aluminum diffusing along a symmetric Σ3 (111)[1-10] tilt boundary in FCC rhodium was studied in RPBE (remark: the same calculation in r2SCAN missed its lab check), where its excess energy of Al on a substitutional site over the most favorable Al configuration there equals 0.00 eV and its substitutional aluminum–rhodium vacancy pair energy relative to the most stable aluminum state there equals 1.44 eV.